With HSE06+D3(BJ), we obtain for monoclinic antimony in C2/m, monoclinic a Voigt–Reuss–Hill shear modulus of 30.99 GPa and a VRH Young's modulus of 77.09 GPa. Experimentally, Sb (rhombohedral, R-3m) has a Young's modulus of 78 GPa. Experimentally, Sb (trigonal, R-3m) has a shear modulus of 20 GPa.

With GW (G0W0@PBE), we obtain for orthorhombic MgHF in Pmn2_1, orthorhombic a calculated energy gap of 7.76 eV.

Calculations on MgHg2S3 in Cc (+2.4% uniaxial strain along [010]) with CAM-B3LYP yield a calculated Eg (direct) of 4.123 eV.

With HSE03, we obtain for tetragonal Ni5GaP in P4/mmm, tetragonal (+2% biaxial strain in the (100) plane, other dimensions held) a density of electronic states g(E) within roughly 0.2 eV on either side of the Fermi level of 0.115 states/eV per atom, an elastic strain energy of 11.85 meV per atom and a mean in-plane normal stress in the tension-positive convention of 7.981 GPa.

With AM05, we obtain for In3Al2As3Sb2 in Imm2 (remark: doubtful: it includes the strain energy of another functional's geometry) a formation energy from the elements of -0.17 eV/atom.

Calculations on monoclinic FeCo3Si2 in Cm, monoclinic (Cm order with 38% unlike pairs) with HSE yield a magnetization M of 1.00 μB/atom.

With MACE-MPA-0 (machine-learned potential), we obtain for orthorhombic ordered GaAs0.5Sb0.5 in Aem2, orthorhombic a volume of 26.6 Å3/atom.

Calculations on monoclinic Co3RuAg6Cu6 in Pm, monoclinic (+0.5% uniaxial strain along [100]) with HISS yield a calculated energy gap of 0.00 eV.

Calculations on orthorhombic Cu2ZnHfS4 in Pmn2_1, orthorhombic with r²SCAN yield a formation energy from the elements of -0.96 eV/atom.

With GGA-PBEsol, we obtain for tetragonal BaRu2SiP in I4mm, tetragonal a bulk elastic modulus of 82 GPa.

Calculations on hexagonal Hf4AuC2As in P-6m2, hexagonal with vdW-DF2 (remark: doubtful: it includes the strain energy of another functional's geometry) yield a formation energy from the elements of -0.76 eV/atom.

With HSE, we obtain for Ag2HgGeSOTe2 in P1 (-1% biaxial strain in the (001) plane) a calculated energy gap of 0.30 eV.

Calculations on MgNbCo2 in Fm-3m with GGA-PBEsol yield a magnetization M of 0.25 μB/atom.

With TM, we obtain for monoclinic iridium pernitride in P2_1/c, monoclinic (-2.25% biaxial strain in the (100) plane, other dimensions held) an electron band mass of 1.61 m₀.

Calculations on Cs2FeBrF6 in I4/mmm (spins alternating (101) planes) with PBEsol+SOC (remark: doubtful: it includes the strain energy of another functional's geometry) yield a ΔE relative to the FM-initialized calculation of -150.2 meV per Fe atom.

Calculations on tetragonal PrFe2C2 in I4/mmm, tetragonal with PET-OMat-S (machine-learned potential) yield a Voigt–Reuss–Hill shear modulus of 81.91 GPa, a VRH Young's modulus of 208.4 GPa, an elastic modulus C11 of 292.3 GPa, an elastic modulus C12 of 71.82 GPa, an elastic modulus C13 of 105.2 GPa and an elastic modulus C33 of 226.0 GPa.

Calculations on tetragonal Y3Ta2N5O2 in I4/mmm, tetragonal (at 10 GPa) with rMS-RPBEl yield a direction-averaged hole mass mh (harmonic mean) of 0.191 m₀.

With SevenNet-l3i5 (machine-learned potential), we obtain for SnPtO4 in Cmmm (-1.5% biaxial strain in the (100) plane) an elastic strain energy of 8.942 meV per atom and a mean in-plane normal stress in the tension-positive convention of -8.274 GPa.

Calculations on BaAg2As2 in I4/mmm (+0.8% uniaxial strain along [001]) with r²SCAN yield an avg. transverse strain εT of -0.301 %.

With ωB97X, we obtain for monoclinic SrTa2Sb2O11 in Cm, monoclinic a calculated energy gap of 8.86 eV.

With r2SCAN+rVV10, we obtain for Sc4SiSe2S in Pmmm a density of electronic states g(E) within roughly 0.4 eV on either side of the Fermi level of 0.399 states/eV per atom.

Calculations on Y2NiZn in P4/mmm with WC yield a volume of 19.9 Å3/atom.

Calculations on hexagonal InLiO2 in P6_3/mmc, hexagonal (on the lattice of YLiO2) with AM05 yield an electron band mass of 0.30 m₀.

With GGA-PBEsol, we obtain for CuAu-ordered In0.5Ga0.5P a Voigt–Reuss–Hill shear modulus of 40.49 GPa, a VRH Young's modulus of 102.9 GPa, an elastic modulus C11 of 136.0 GPa, an elastic modulus C12 of 30.11 GPa and an elastic modulus C13 of 56.58 GPa.

With r²SCAN, we obtain for tetragonal ordered Mg0.2Cd0.8Se in I-4, tetragonal a volume of 28.3 Å3/atom.

With GGA-PBEsol, we obtain for Sr2Rh4NiBi3 in P-4m2 (on the lattice of Sr2Rh4NiSb3) a magnetization M of 0.05 μB/atom.

Calculations on an isolated sheet of ordered NbS1.5Te0.5 (+1.6% uniaxial strain along a shortest lattice vector) with GGA-PBEsol (remark: doubtful) yield a WF of 5.75 eV.

With r2SCAN+rVV10, we obtain for orthorhombic H4CrO2I2 in Pmna, orthorhombic (at 2.5 GPa) a lattice parameter along the a axis of 8.362 Å, a b-axis lattice constant of 4.079 Å, a c lattice constant of 7.967 Å, a crystal density of 4.178 g/cm3, an average nearest-neighbor distance of 1.420 Å and a mean distance d_avg of the 2 nearest atoms from the Cr site of 2.006 Å.

Calculations on HfZrN2 in C2/m with WC (remark: doubtful: it includes the strain energy of another functional's geometry) yield a formation energy from the elements of -2.16 eV/atom.

With r²SCAN, we obtain for tetragonal HfSi3C2Ge2 in P-4m2, tetragonal a density of electronic states g(E) within roughly 0.2 eV on either side of the Fermi level of 0.289 states/eV per atom.

Calculations on monoclinic Pd2Ga in C2/m, monoclinic with GGA-PBEsol (remark: without LO-TO splitting) yield an ω_max(Γ) of 230 cm^-1.

With rev-vdW-DF2, we obtain for rhombohedral Ga4SSeTe4 in R3m, rhombohedral (on the lattice of Sb4SSeTe4) a density of electronic states g(E) within roughly 0.2 eV on either side of the Fermi level of 0.573 states/eV per atom.